compound & space group & method & E$_f$ [eV atom⁻¹] & experimental value \\
\hline
Na3Al7P8 & P3m1 & r2SCAN+rVV10 & -0.63 & - \\
Mg$_2$N$_5$U$_2$ & Cmmm & DFT (PBE) & -1.01 & - \\
In$_2$Ni$_3$ & P6$_3$/mmc & DFT (r2SCAN) & -0.15 & - \\
Cl$_7$NbSTh & P-1 & r2SCAN+rVV10 & -1.97 & - \\
Ca$_6$F$_{36}$TiZr$_5$ & P-3m1 & PBE0 & -4.01 & - \\
RbCrH3 & P63/mmc & r2SCAN+rVV10 & -0.15 & - \\
Be3As2 & P63/mmc & r2SCAN+rVV10 & -0.08 & - \\
Ge$_2$Li$_4$Mn$_3$P$_6$ & C222 & DFT (r2SCAN) & -0.36 & - \\
AlGeHSr & P3m1 & DFT (PBE) & -0.51 & - \\
CrMn$_3$RbS$_4$ & P2 & DFT (r2SCAN) & -1.09 & - \\
AcBaCu$_2$O$_5$ & P4/mmm & DFT (r2SCAN) & -2.06 & - \\
Ir$_3$Li$_{11}$Mn$_2$O$_{20}$Rh$_4$ & P-1 & r2SCAN+U & -1.64 & - \\
MgTeO3 & R-3 & DFT (PBE) & -1.73 & - \\
AlF$_4$Rb & P4/mbm & DFT (r2SCAN) & -3.67 & - \\
Fe$_2$NaO$_4$ & P2/m & DFT (r2SCAN) & -1.60 & - \\
ordered HgSe$_{0.25}$S$_{0.75}$ & Pm & r2SCAN+D4 & -0.22 & - \\
Cu$_2$F$_{12}$K$_3$Mn$_2$ & P2 & r2SCAN+U & -2.67 & - \\
GaLuO$_3$ & Pnma & DFT (r2SCAN) & -2.98 & - \\
Fe$_3$O$_7$TiTl & P312 & r2SCAN+U & -1.97 & - \\
Br$_3$Fe & P6$_3$/mcm & r2SCAN+rVV10 & -0.64 & Br3Fe (R-3): formation enthalpy = -265.9 kJ/mol (298 K) \\
Co$_2$GeNi & Cmcm & DFT (r2SCAN) & -0.05 & - \\
F$_2$FeO$_6$S$_2$ & P1 & r2SCAN+U & -1.69 & - \\
RbMn2AsS & I4mm & hybrid DFT (HSE06) & -0.94 & - \\
As$_2$O$_6$Tl & P-31m & DFT (r2SCAN) & -1.24 & - \\